Task: estimate the HSE06 result for O_i point defect near the interface of a-HfO2 on a-InGa3Zn2O8 (3.4 Å into the amorphous HfO2 from interface 2, bonded to 2 Hf + 1 O at charge +2, bonded to 3 Hf at charge -2) (remark: one site in one model; includes a wider rearrangement of the stack; the defect moves or rebonds away from this site; not converged with the cell's size; its depth differs with its charge; this method missed its lab check).
Answer: effective correlation energy U for defect charge q = 0 0.21 eV

Task: estimate the RPBE//rev-vdW-DF2 result for the CH3CH2CH3* → CH3CHCH3* + H* step on the (001) face of Al/Cu-terminated η2-CuAl, indexed with b < c < a (remark: not checked against measurements).
Answer: reaction energy with each species adsorbed separately 0.24 eV

Q: What does r²SCAN ΔSCF on r²SCAN+rVV10 geometries give for an F atom (in F2S; bonded to S; one of 2 alike) of reacted SF4 (split into F2S (on Co) and 2 × F (on Co)) on bare Co(0001) slab (coverage 1.19 per nm²) (remark: its lab check passed, but had no case like this; other products may be lower)?
A: The BE(F 1s) relative to the Fermi edge with single-line experimental calibration is 684.40 eV.

Q: What does r²SCAN+rVV10 give for Re3 cluster on freestanding monolayer MoS2 with one in 16 top S atoms missing (lowest form found, unreacted with the surface) (remark: this method missed its lab check; each separated part has a vacancy of its own; rests on an intact structure that is metastable against reacting with the surface; the flat form isn't level)?
A: The Eb = [n E_adatom/slab − E_cluster/slab − (n − 1) E_slab]/n is 0.00 eV and the detachment energy of one atom to an isolated adatom is 0.27 eV.

Q: What does transition-state theory on PBEsol give for Mg/Zr(0001) (single adatom) (remark: the same calculation in r2SCAN+rVV10 missed its lab check on barriers; only a scale, as the barrier is under 3 kT)?
A: The surface-diffusion hop rate per path, lowest-barrier direction, 25 °C is 2.3e+11 s⁻¹, the surface-diffusion hop rate per path, lowest-barrier direction, 100 °C is 3.8e+11 s⁻¹, the surface-diffusion hop rate per path, lowest-barrier direction, 250 °C is 6.7e+11 s⁻¹ and the surface-diffusion hop rate per path, lowest-barrier direction, 400 °C is 9.2e+11 s⁻¹.

Q: What does r²SCAN+rVV10 give for a hexagonal wurtzite Al0.67Sc0.33N(0001) slab between the Ti-terminated (111) surfaces of two TiN electrodes shorted together (8 cation planes thick, ordered alloy with zigzag chains of the rarer cation, rock-salt TiN strained to fit the film, single domain, with 1/3 O added for each outermost cation at its top interface, polarized away from the top interface, planes counted from the interface that the polarization points away from) (remark: not checked against measurements; the electrode is strained by up to 5.6%; an interface reacted)?
A: The Bader charge averaged over the cations in cation plane 7 is 2.22 e and the Bader charge averaged over the cations in cation plane 8 is 1.73 e.

Q: What does PBEsol (partly with r²SCAN force constants) + T-matrix and Boltzmann transport give for rhenium replacing carbon (Re(C)) in 4H-silicon carbide (space group P6_3mc, #186) (4H polytype, quasi-cubic (k) C site, charge +3, Re relaxed off the site, no free-carrier scattering, 1e20 defects/cm³, averaged over directions) (remark: the same calculation in r2SCAN missed its lab check on dopants that give free carriers; from a small supercell, whose images affect the defect strongly)?
A: The lattice thermal conductivity at 300 K with defect scattering from the mass difference only is 126 W/m·K.

Q: What does r²SCAN on r²SCAN+rVV10 geometries give for a surface Si atom (bonded to 3 Si, and to Si of the adsorbate; 0.4 Å below the adsorbate-free surface's top heavy atom) beside reacted SiH2(NHtBu)2 (split into C8H21N2Si (on Si) and H (on Si)) on bare (100)-oriented silicon surface with asymmetric dimers in a primitive (2×2) pattern (coverage 0.42 per nm²) (remark: other products may be lower)?
A: The ground-state Bader charge of Si is 0.04 e and the final-state Bader charge of Si, including the core-hole charge is -1.53 e.

Q: What does binary-encounter-Bethe (BEB) theory on G0W0 levels//ωB97X-D3(BJ) give for gaseous SiF2(OH)2 (name: difluorodihydroxysilane) (remark: not checked against measurements)?
A: The ⟨σ_ion v⟩ for Maxwellian electrons at kT_e = 2 eV is 3.1e-17 m³/s, the ⟨σ_ion v⟩ for Maxwellian electrons at kT_e = 3 eV is 4.6e-16 m³/s, the ⟨σ_ion v⟩ for Maxwellian electrons at kT_e = 5 eV is 4.9e-15 m³/s and the ⟨σ_ion v⟩ for Maxwellian electrons at kT_e = 10 eV is 3.7e-14 m³/s.

Task: estimate the HSE06 result for yttrium replacing aluminum paired with an oxygen monovacancy (Y(Al)–V(O)) in sapphire (alumina) (charge -1, spin 1/2, about C1 symmetry, nucleus: Al with 5 O at 1.87 to 2.05 Å, 3.03 Å from the atom with the most spin).
Answer: ²⁷Al quadrupolar coupling constant -5.24 MHz, quadrupole asymmetry parameter 0.10, Voronoi atomic spin population ρ -0.016 electrons, site-projected net spin of s character (PAW sphere) -0.009 electrons, l = 1 component of the spin population in the atom's PAW sphere -0.008 electrons and integrated d spin density inside the atomic PAW sphere 0.001 electrons

Q: What does r²SCAN+rVV10//rev-vdW-DF2 give for adsorbed cyclo[CH(SiCl)CHCHCHCH] → adsorbed cyclopentadienyl + adsorbed SiCl on MoSi2(110) in its tetragonal form, Mo/Si-terminated (remark: not checked against measurements)?
A: The reaction energy with each species adsorbed separately is 0.21 eV.

Q: What does rev-vdW-DF2 give for COOH on Rh(111) with 9.9 preadsorbed F atoms per nm² (1.01 nm² cell)?
A: The shortest adsorbate-to-substrate O–Rh bond distance is 2.11 Å, the shortest adsorbate-to-substrate C–Rh bond distance is 2.01 Å, the longest O-C bond length in the adsorbate is 1.28 Å and the internal O-H bond length of the adsorbate is 1.04 Å.

Task: estimate the PBE0-D3(BJ)//ωB97X-D3(BJ) result for the SiCl(CH2)(CH3)2 + CH4 abstraction channel of the gas-phase SiCl(CH3)3 + CH3 reaction (remark: the same calculation in ωB97M-V missed its lab check on activation energies).
Answer: activation enthalpy at 298 K relative to the separated reactants on the doublet surface 36.1 kJ mol⁻¹

Task: estimate the harmonic transition-state theory on optB88-vdW//rev-vdW-DF2 result for the reaction tmm* → CH2C(CH)CH2* + H* on Hf/N-terminated HfN(100) (tmm: trimethylenemethane) (remark: the same calculation in rev-vdW-DF2 missed its lab check on barriers).
Answer: lg(k_fwd/s⁻¹) at 200 °C -1.8, lg(k_fwd/s⁻¹) at 300 °C 0.8, lg(k_fwd/s⁻¹) at 400 °C 2.6 and lg(k_rev/s⁻¹) at 300 °C, site-normalised, unit coverages 5.7

Q: What does RPBE//rev-vdW-DF2 give for AlH(CH3)2* dissociation to Al(CH3)2* and H* on the Al/Ni-terminated NiAl(110) surface at a preadsorbed CH2CHCH2 coverage of 3.2 nm⁻² (0.94 nm² cell) (remark: this method puts whole depositions too far uphill; the layer rearranges into a lower form than its reference)?
A: The reaction energy with each species adsorbed separately is -0.18 eV.

Task: estimate the r2SCAN result for La-doped Σ5 (210)[001] symmetric tilt grain boundary of bcc Mo (one solute atom per 0.89 nm²) (remark: this method missed its lab check).
Answer: segregation energy at the most stable site, relative to a substitutional site in bulk Mo (negative = favorable segregation) -2.09 eV

Q: What does r²SCAN ΔSCF on HSE06 geometries give for an N atom (bonded to 1 N at 1.52 Å, 2 Si at 1.90 to 1.92 Å and 1 Ga at 2.14 Å; 0.0 Å from the defect's centre; 1.4 Å into the amorphous Si3N4 from the interface at the Ga face (0001) of GaN) at an N dangling bond (backed by two Si and one Ga) (charge +1; 1.4 Å into the amorphous Si3N4 from the interface at the Ga face (0001) of GaN) in a stack of GaN with Si3N4 films on its polar faces (remark: atoms' shifts narrowly missed their lab check; one small model of the interface; includes this model's interface dipole)?
A: The N 1s XPS peak shift towards higher binding energy from the mean peak position inside defect-free GaN is 2.67 eV.

Q: What does LAK ΔSCF on r²SCAN geometries give for an In atom (neighbours O at 2.05, 2.06, 2.13, 2.24 and 2.25 Å; nearest metal In at 3.10 Å; 3.58 Å from the defect) at an O vacancy (charge +2; the missing O was bonded to 2 In and 1 Ga; nearest metals Ga at 1.3 Å, In at 2.4 Å, In at 2.5 Å, Zn at 2.9 Å and In at 3.3 Å) in amorphous In-Ga-Zn-O (In:Ga:Zn = 10:1:1) (remark: not checked against measurements; a learned potential made the glass; includes a lasting rearrangement of the glass; without the cell's charged background, about 0.2 eV higher per unit of positive charge)?
A: The In 3d core-level shift (CLS) from the mean In binding energy in the pristine film is -0.19 eV.

Task: estimate the HSE06 result for lithium replacing aluminum paired with magnesium replacing aluminum (Li(Al)–Mg(Al)) in aluminum nitride (charge -1, spin 1, about Cs symmetry, nucleus: Li with 4 N at 1.92 to 2.23 Å, part of the defect, 2.15 Å from the atom with the most spin).
Answer: l = 1 component of the spin population in the atom's PAW sphere 0.008 electrons

Q: What does r²SCAN+rVV10//rev-vdW-DF2 give for the reaction Al(dmap)I* → AlI* + dmap* on Al-terminated Ni2Al3(10-11) (dmap: 1-dimethylamino-2-propoxide) (remark: the same calculation in rev-vdW-DF2 missed its lab check; DFT didn't follow the whole path)?
A: The barrier height from the adsorbed reactant to the transition state is 0.99 eV.

Q: What does LAK on r²SCAN geometries give for a Zn atom (bonded to 4 O at 1.87 to 2.19 Å) in amorphous oxide of In and Zn in the atomic ratio 1:1 (defect-free, quenched sample 6) (remark: such values missed their lab check; a learned potential made the glass)?
A: The ⁶⁷Zn quadrupolar coupling constant C_Q is 28.3 MHz.

Task: estimate the HISS result for a Ga vacancy near the a-HfO2/a-InGaZnO4 heterojunction (1.0 Å into the amorphous InGaZnO4 from interface 1) (remark: one site in one model; one charge is only metastable; the defect moves or rebonds away from this site; includes a wider rearrangement of the stack; the same calculation in HSE06 missed its lab check).
Answer: (-1/-2) charge transition level above the VBM of amorphous InGaZnO4 4.60 eV

Task: estimate the rev-vdW-DF2 result for Ru(CO)4 on Al-terminated RuAl(100) with a preadsorbed CH3CH(CH2)CH3 density of 1.9 × 10¹⁴ cm⁻² (1.07 nm² cell) (remark: an adsorbed state may be short-lived; it may split as it lands).
Answer: shortest adsorbate-to-substrate Ru–Al bond distance 2.58 Å, shortest adsorbate-to-substrate C–Ru bond distance 2.02 Å, shortest adsorbate-to-substrate C–Al bond distance 2.15 Å, shortest adsorbate-to-substrate O–Al bond distance 1.91 Å, longest Ru-C bond length in the adsorbate 2.29 Å and longest C-O bond length in the adsorbate 1.32 Å

Q: What does PBEsol on r²SCAN geometries give for Pt on Si's site in Ti3SiC2 (space group P63/mmc) (remark: not checked against measurements)?
A: The Pt impurity formation energy, referenced to bulk Pt and bulk Si is 0.40 eV.